Computed values

At the HSE06 level, the fluorine–chlorine complex (F_O–Cl_O) in monoclinic ZrO2 (charge -1, spin 1/2, on the O site with 3 Zr at a mean 2.09 Å and the O site with 3 Zr at a mean 2.09 Å, about C1 symmetry, nucleus: Zr with 7 O at 2.06 to 2.29 Å, 3.26 Å from the atom with the most spin) (remark: not checked against measurements; this charge is never the stable one) shows a quadrupolar coupling constant of ⁹¹Zr of -20.8 MHz and a η_EFG of 0.23.
At the HSE06 level, the titanium–germanium complex (Ti_Ga–Ge_Ga) in beta-Ga2O3 (C2/m, no. 12) (charge +1, spin 1/2, on the Ga site with 4 O at a mean 1.84 Å and the Ga site with 6 O at a mean 2.00 Å, about C1 symmetry, nucleus: Ga with 4 O at 1.83 to 1.87 Å, 3.43 Å from the atom with the most spin) shows a C_Q(⁶⁹Ga) of 15.1 MHz, a η_EFG of 0.68, an atomic spin population (Voronoi partitioning) of 0.001 electrons and a net s-electron spin within the atom's projector augmented-wave sphere of 0.001 electrons.
According to rev-vdW-DF2, Sc in place of one Nb atom 4.6 Å below the Nb(110) surface has a height of the scandium atom over the uppermost atoms of the pristine surface of -4.54 Å, a shift of Sc from its lattice site of 0.04 Å, a r(Sc–nearest Nb) of 2.91 Å, a Sc Bader charge of 1.13 e and a maximum relaxation distance of any host atom of 0.10 Å.
According to r²SCAN+rVV10, the etch step (*N)2SiF2 + HF(g) → (*N)SiF3 + *NH (HF breaking the Si-N back bond; once the site has reacted with 1 HF; the site also has a dative bond to *NH2) on beta-Si3N4 (0001) surface bearing 6.0 NH2 and 6.0 NH per nm² (lateral cell area of 1.50 nm²) (remark: not checked against measurements) has an E_ads of the reactant prior to reaction (more negative = stronger binding) of -0.89 eV and a reaction energy from the separated reactants to the product of -1.04 eV.
According to r²SCAN+rVV10, the band of the C-C stretch of CH3 bonded to C (mixed with the rock of CH3 bonded to C; the 2nd highest in wavenumber of 3 such; one mode per cell) at the reacting site after the step O-H* + Mo(NtBu)2(NMe2)2 → O-Mo(NtBu)2(NMe2)* + HNMe2 on α-cristobalite SiO2(101) with 4.9 single silanols per nm² (1.6 nm² cell) (remark: such values missed their lab check in r2SCAN+rVV10; the product may have lower forms) has a harmonic frequency of 922 1/cm and a harmonic frequency of the deuterated isotopologue (D replacing H) of 742 1/cm.
According to rev-vdW-DF2, the reaction Ir(CH2CH)(C2H4)(acac)* → Ir(C2H4)(acac)* + CH2CH* on Ir(100) (acac: acetylacetonate) (remark: this method puts whole depositions too far uphill) has a ΔE_rxn (species adsorbed separately) of -0.39 eV.
According to HISS, the hydrogen–vacancy complex (H_i–V_O) in HfZrO4 (Pc, no. 7) (O position, neighbour shell 2 Hf + 1 Zr averaging 2.11 Å, spin moment 0 μB at q = +3, 1 μB at q = +2) (remark: one charge is never the lowest (negative U); the pair isn't bound at some charges; such values missed their lab check) has a FWHM at 0 K of the luminescence from electron capture by a centre of charge +3 of 0.50 eV.
According to r²SCAN on r²SCAN+rVV10 geometries, a C atom (bonded to 3 H, and to Ti of the surface) of intact adsorbed CH3 on clean (100)-oriented TiN surface (surface coverage 0.86 nm⁻²) (remark: the hole is probably overscreened in this small cell) has a Bader charge of C with the core hole (hole charge included) of -1.19 e and an increase in the adsorbate's Bader electron population with the core hole (an overestimate of the charge transfer) of 0.42.